Ta3CoB5 (Amm2) was studied in r2SCAN meta-GGA, where its smallest cell that fits ZnO(0001) within 2% equals 91 Å² and its strain at the best simple match to ZnO(0001) equals 3.2 %.